Computed values

With r²SCAN, we obtain for an O atom (bonded to 3 In and 1 Zn; 3.52 Å from the defect) at an O vacancy (charge +2; the missing O was bonded to 2 In and 1 Ga; nearest metals Ga at 2.1 Å, In at 2.4 Å, In at 2.8 Å, Ga at 3.5 Å and In at 3.8 Å) in InGaZnO4 quenched into the amorphous state at 270 K ps⁻¹ (remark: such values missed their lab check; a learned potential made the glass; includes a lasting rearrangement of the glass) a ¹⁷O QCC (C_Q) of -3.02 MHz and an electric-field-gradient (EFG) asymmetry η of 0.80.